bare Ir(111), surface Ir atom (bonded to 9 Ir, and to Cl of the adsorbate; level with the adsorbate-free surface's top heavy atom; one of 5 alike) beside reacted GeCl4 (split into Cl3Ge (on Ir) and Cl (on Ir)), coverage 0.98 per nm²
functional: RPBE ΔSCF on r2SCAN+rVV10 geometries
remark: its lab check passed, but had no case like this; other products may be lower
EB(Ir 4f7/2) (EF = 0, calibrated to one experimental line): 60.49 eV
binding energy offset of the iridium 4f7/2 photoemission peak from the substrate's own peak: -0.32 eV